Cu2CrScO4 (C2/m); PET-OMat-S (machine-learned potential); G_VRH: 41.46 GPa; E_VRH: 113.5 GPa; highest phonon frequency at q = 0 for the cell used in the calculation: 720.1 cm^-1; VRH Poisson's ratio: 0.368; polycrystalline longitudinal sound velocity: 6.395 km/s; aggregate shear-wave velocity VS: 2.919 km/s
B4P2AsSb (Pmm2); PET-OMAD-S (machine-learned potential); G_VRH: 102.3 GPa; E_VRH: 245.6 GPa; VRH Poisson's ratio: 0.200; theoretical Vickers hardness (Hv, empirical model): 15.45 GPa; polycrystalline longitudinal sound velocity: 7.653 km/s; aggregate shear-wave velocity VS: 4.685 km/s
In4Ga3P3As4 (R3m); DFT (PBEsol); G_VRH: 33.75 GPa; E_VRH: 86.23 GPa; elastic tensor component C11: 113.5 GPa; elastic tensor component C12: 41.81 GPa; elastic tensor component C13: 35.57 GPa; elastic tensor component C33: 128.3 GPa
Ge2BiSbSe6 (R3); DFT-LDA; G_VRH: 18.23 GPa; E_VRH: 46.45 GPa; highest phonon frequency at q = 0 for the cell used in the calculation: 313.4 cm^-1; VRH Poisson's ratio: 0.274
Al7P3Bi2Sb2 (R3m); DFT (PBEsol); G_VRH: 28.91 GPa; E_VRH: 74.33 GPa; elastic tensor component C11: 98.08 GPa; elastic tensor component C12: 39.18 GPa; elastic tensor component C13: 31.68 GPa; elastic tensor component C33: 118.7 GPa
Sc2AlN3 (Immm); r2SCAN meta-GGA; G_VRH: 162.9 GPa; E_VRH: 393.5 GPa; VRH Poisson's ratio: 0.208; polycrystalline longitudinal sound velocity: 10.26 km/s; aggregate shear-wave velocity VS: 6.230 km/s
CaMg3H4N4 (P2); DFT (PBEsol); G_VRH: 27.72 GPa; E_VRH: 73.51 GPa; highest phonon frequency at q = 0 for the cell used in the calculation: 3153 cm^-1; VRH Poisson's ratio: 0.326; polycrystalline longitudinal sound velocity: 6.831 km/s; aggregate shear-wave velocity VS: 3.470 km/s
SrBi2S4 (Cmcm); DFT (PBEsol); G_VRH: 25.19 GPa; E_VRH: 66.39 GPa; VRH Poisson's ratio: 0.318; polycrystalline longitudinal sound velocity: 4.007 km/s; aggregate shear-wave velocity VS: 2.071 km/s
GeSi3O8 (Pmmm); r2SCAN meta-GGA; G_VRH: 203.5 GPa; E_VRH: 496.9 GPa; VRH Poisson's ratio: 0.221; polycrystalline longitudinal sound velocity: 10.86 km/s; aggregate shear-wave velocity VS: 6.498 km/s
Ti4N3 (Cmmm); MACE-MPA-0 (machine-learned potential); G_VRH: 133.6 GPa; E_VRH: 328.8 GPa; VRH Poisson's ratio: 0.231; polycrystalline longitudinal sound velocity: 8.644 km/s; aggregate shear-wave velocity VS: 5.116 km/s; Debye temperature ΘD from the average sound velocity: 762.0 K
ZrSi3C4 (Amm2); PET-OMAD-S (machine-learned potential); G_VRH: 83.17 GPa; E_VRH: 216.3 GPa; VRH Poisson's ratio: 0.300; polycrystalline longitudinal sound velocity: 8.608 km/s; aggregate shear-wave velocity VS: 4.600 km/s; Debye temperature ΘD from the average sound velocity: 671.9 K
Hf2Ti2N3 (Imm2); DFT (PBEsol); G_VRH: 129.4 GPa; E_VRH: 328.4 GPa; VRH Poisson's ratio: 0.269; polycrystalline longitudinal sound velocity: 6.435 km/s; aggregate shear-wave velocity VS: 3.620 km/s; Debye temperature ΘD from the average sound velocity: 525.5 K